DFT results

α-GaN, vacancy on the Ga sublattice neighboring Be replacing Ga, net magnetization 2 μB (q = +2), 1 μB (q = +1) by DD-r2SCAN (remark: the same atoms are lower as another defect; such values missed their lab check) => PL FWHM (0 K, electron capture, initial charge +2) 0.43 eV
m-HfO2, La replacing Hf neighboring C replacing O, O site, CN = 4 (Hf), d_avg = 2.20 Å, M = 1 μB (q = 0), 0 μB (q = -1) by DD-r2SCAN (remark: such values missed their lab check) => PL FWHM (0 K, electron capture, initial charge 0) 0.52 eV